| Crystal | Space group | System | Functional | Remark | Result |
|---|---|---|---|---|---|
| IrNiCu2 | C2/m | (100) biaxial strain, ε = -1% | HSE12s+SOC | - | DOS within ~0.2 eV of EF 0.324 states/eV per atom; mean magnitude of the group velocity on the Fermi surface 5.674 10⁵ m/s |
| Pd6SiC2 | P-6 | lattice fixed to that of Ti6SiC2 | HSE06 | - | DOS within ~0.2 eV of EF 0.194 states/eV per atom |
| VPt3 | P63/mmc | no spin | HSE06 | - | DOS within ~0.2 eV of EF 0.834 states/eV per atom; energy difference E − EFM (reference initialized as FM) 288.9 meV per V atom |
| DySnO | P4/nmm | - | WC | not the ground state | DOS within ~0.2 eV of EF 4.725 states/eV per atom; spin polarization P close to the Fermi level -94.11 %; largest local magnetic moment (spin contribution) 4.787 μB |
| TaCo6Cu | P4/mmm | - | PBEsol | - | DOS within ~0.2 eV of EF 1.024 states/eV per atom; spin polarization P close to the Fermi level -81.20 %; largest local magnetic moment (spin contribution) 1.722 μB |
| HfZr2NiSi4 | Pm | (010) biaxial strain, ε = -1.5% | LDA | - | DOS within ~0.2 eV of EF 0.518 states/eV per atom |
| Fe4CoIn2 | R-3m | - | r²SCAN-L | - | DOS within ~0.2 eV of EF 0.579 states/eV per atom; spin polarization P close to the Fermi level -25.50 %; largest local magnetic moment (spin contribution) 2.533 μB |
| WAu3 | Pmmn | uniaxial ε_[010] = +1.5%, ε⊥ = 0 | BLYP | - | DOS within ~0.2 eV of EF 1.254 states/eV per atom; energy relative to the unstrained structure 2.675 meV/atom; uniaxial stress (tension positive) 2.956 GPa |
| Cd3SnSe2Te2 | P4mm | - | r2SCAN | - | DOS within ~0.2 eV of EF 0.183 states/eV per atom |
| Ti2Nb2AgCu5 | P4mm | - | r2SCAN | - | DOS within ~0.2 eV of EF 0.620 states/eV per atom; spin polarization P close to the Fermi level 4.82 %; largest local magnetic moment (spin contribution) 0.347 μB |
| Ta3W2Nb3 | Imm2 | - | r2SCAN | - | DOS within ~0.2 eV of EF 1.039 states/eV per atom |
| Rh8Ag | I4/mmm | - | HSE06 | - | DOS within ~0.2 eV of EF 0.822 states/eV per atom |
| Ti3WCu2 | P4/mmm | - | TM | - | DOS within ~0.2 eV of EF 1.225 states/eV per atom |
| SrHg2Sn2 | P21/m | - | PBEsol | - | DOS within ~0.2 eV of EF 0.245 states/eV per atom |
| Ti2Ag2CoCuAl2 | P-4m2 | - | r2SCAN | - | DOS within ~0.2 eV of EF 0.472 states/eV per atom; spin polarization P close to the Fermi level -35.58 % |
| TiWCSi | R3m | (0001) biaxial strain, ε = +1.2% | MGGAC | - | DOS within ~0.2 eV of EF 0.624 states/eV per atom; mean magnitude of the group velocity on the Fermi surface 3.740 10⁵ m/s |